Formula, Symmetry, System, Theory, Remark, Result
ordered Hf0.5Zr0.5O2, "Pc, monoclinic", "substitutional Fe impurity at the Hf site (Fe_{Hf}), spin magnetic moments of 6 and 5 μB in charge states 0 and -1, respectively", HSE06, the same atoms are lower as another defect; the spin is unsure; such values missed their lab check, "effective phonon frequency ħΩ for charge state 0 in the 0/-1 configuration coordinate diagram 29 meV; Franck–Condon shift dFC in charge state -1, from the geometry of charge state 0 1.31 eV; Huang–Rhys factor S for relaxation in charge state -1 from the geometry of charge state 0 35; effective phonon frequency ħΩ for charge state -1 in the 0/-1 configuration coordinate diagram 32 meV; free-to-bound emission linewidth at 0 K (electron capture in charge state 0) 0.55 eV"
monoclinic hafnium oxide, -, "Ba–H defect pair (Ba_{Hf}–H_{i}), spin magnetic moments of 0 and 1 μB in charge states +1 and 0, respectively", DD-r²SCAN, one charge is never the lowest (negative U); such values missed their lab check, "effective phonon frequency ħΩ for charge state +1 in the +1/0 configuration coordinate diagram 47 meV; Franck–Condon shift dFC in charge state 0, from the geometry of charge state +1 4.15 eV; Huang–Rhys factor S for relaxation in charge state 0 from the geometry of charge state +1 130; effective phonon frequency ħΩ for charge state 0 in the +1/0 configuration coordinate diagram 31 meV"
IGZO, "P2/m, monoclinic", "Li–Li defect pair (Li_{Zn}–Li_{Zn}), cation-ordered structure, total magnetic moment 1 μB for q = -1 and 0 μB for q = -2", r²SCAN, the pair isn't bound at some charges; such values missed their lab check, "effective phonon frequency ħΩ for charge state -1 in the -1/-2 configuration coordinate diagram 20 meV; Franck–Condon shift dFC in charge state -2, from the geometry of charge state -1 1.39 eV; Huang–Rhys factor S for relaxation in charge state -2 from the geometry of charge state -1 40; effective phonon frequency ħΩ for charge state -2 in the -1/-2 configuration coordinate diagram 31 meV"
zinc-blende gallium arsenide, -, "Pt interstitial defect (Pt_{i}), spin magnetic moments of 1 and 0 μB in charge states +1 and 0, respectively", HSE06, such values missed their lab check, "effective phonon frequency ħΩ for charge state +1 in the +1/0 configuration coordinate diagram 9 meV; Franck–Condon shift dFC in charge state 0, from the geometry of charge state +1 0.27 eV; Huang–Rhys factor S for relaxation in charge state 0 from the geometry of charge state +1 25; effective phonon frequency ħΩ for charge state 0 in the +1/0 configuration coordinate diagram 11 meV; free-to-bound emission linewidth at 0 K (electron capture in charge state +1) 0.12 eV"
zinc-blende AlAs, F-43m, "vacancy of Al, net spin 2 μB at charge +1 and 3 μB at charge 0, in a metastable form at charge +1", r²SCAN, the same atoms are lower as another defect; may be a broken-symmetry spin state; the spin is unsure; one charge would lose its carrier to a band; such values missed their lab check, "effective phonon frequency ħΩ for charge state +1 in the +1/0 configuration coordinate diagram 10 meV; Franck–Condon shift dFC in charge state 0, from the geometry of charge state +1 0.11 eV; Huang–Rhys factor S for relaxation in charge state 0 from the geometry of charge state +1 7.6; effective phonon frequency ħΩ for charge state 0 in the +1/0 configuration coordinate diagram 12 meV"
3C-silicon carbide, -, "substitutional Sc impurity at the Si site (Sc_{Si}), spin magnetic moments of 0 and 1 μB in charge states +1 and 0, respectively", r²SCAN, the spin is unsure; may be a broken-symmetry spin state; one charge would lose its carrier to a band; such values missed their lab check, "effective phonon frequency ħΩ for charge state +1 in the +1/0 configuration coordinate diagram 33 meV; Franck–Condon shift dFC in charge state 0, from the geometry of charge state +1 0.24 eV; Huang–Rhys factor S for relaxation in charge state 0 from the geometry of charge state +1 4.2; effective phonon frequency ħΩ for charge state 0 in the +1/0 configuration coordinate diagram 44 meV; free-to-bound emission linewidth at 0 K (electron capture in charge state +1) 0.26 eV"
rhombohedral LaAlO3, R-3c, "vacancy of La, net spin 1 μB at charge -2 and 0 μB at charge -3", HISS, such values missed their lab check, "effective phonon frequency ħΩ for charge state -2 in the -2/-3 configuration coordinate diagram 23 meV; Franck–Condon shift dFC in charge state -3, from the geometry of charge state -2 1.53 eV; Huang–Rhys factor S for relaxation in charge state -3 from the geometry of charge state -2 54; effective phonon frequency ħΩ for charge state -3 in the -2/-3 configuration coordinate diagram 24 meV; free-to-bound emission linewidth at 0 K (electron capture in charge state -2) 0.54 eV"
wurtzite zinc oxide, "P6_3mc, hexagonal", "F–H defect pair (F_{O}–H_{i}), spin magnetic moments of 1 and 0 μB in charge states +1 and 0, respectively", r²SCAN, one charge is never the lowest (negative U); the pair isn't bound at some charges; one vibration describes it poorly; such values missed their lab check, effective phonon frequency ħΩ for charge state +1 in the +1/0 configuration coordinate diagram 22 meV; Huang–Rhys factor S for relaxation in charge state 0 from the geometry of charge state +1 34; effective phonon frequency ħΩ for charge state 0 in the +1/0 configuration coordinate diagram 18 meV
bixbyite In2O3, Ia-3, "Y on In's site, on the In site with 6 O neighbours at a mean 2.19 Å, net spin 1 μB at charge +1 and 0 μB at charge 0", HISS, such values missed their lab check, "effective phonon frequency ħΩ for charge state +1 in the +1/0 configuration coordinate diagram 26 meV; Franck–Condon shift dFC in charge state 0, from the geometry of charge state +1 1.46 eV; Huang–Rhys factor S for relaxation in charge state 0 from the geometry of charge state +1 41; effective phonon frequency ħΩ for charge state 0 in the +1/0 configuration coordinate diagram 33 meV; free-to-bound emission linewidth at 0 K (electron capture in charge state +1) 0.53 eV"
rutile TiO2, P42/mnm, "Al on Ti's site, net spin 2 μB at charge +1 and 1 μB at charge 0", DD-r²SCAN, depends on the cell's size; such values missed their lab check, "effective phonon frequency ħΩ for charge state +1 in the +1/0 configuration coordinate diagram 28 meV; Franck–Condon shift dFC in charge state 0, from the geometry of charge state +1 1.40 eV; Huang–Rhys factor S for relaxation in charge state 0 from the geometry of charge state +1 39; effective phonon frequency ħΩ for charge state 0 in the +1/0 configuration coordinate diagram 32 meV"
sphalerite-type cadmium telluride, -, "substitutional Ag impurity at the Cd site (Ag_{Cd}), spin magnetic moments of 1 and 0 μB in charge states 0 and -1, respectively", DD-r²SCAN, such values missed their lab check, "effective phonon frequency ħΩ for charge state 0 in the 0/-1 configuration coordinate diagram 7 meV; Franck–Condon shift dFC in charge state -1, from the geometry of charge state 0 0.09 eV; Huang–Rhys factor S for relaxation in charge state -1 from the geometry of charge state 0 7.7; effective phonon frequency ħΩ for charge state -1 in the 0/-1 configuration coordinate diagram 8 meV; free-to-bound emission linewidth at 0 K (electron capture in charge state 0) 0.09 eV"